Calculated properties

EV93 predicts that a neutral Zr antisite on the Sb site (site 1 of 2) in tetragonal Zr3Pd4Sb4 (space group I-42m) (supercell of 33 atoms) has a computed gap between filled and empty levels of 0.000 eV.